DFT results

MnRe3Ni8In4 (Pm-3m)
functional: SevenNet-l3i5 (machine-learned potential)
remark: doubtful: the cell and its end members may not have kept one structure
enthalpy of mixing ΔH_mix from the Fm-3m end members MnNi2In and ReNi2In: 13.43 meV atom⁻¹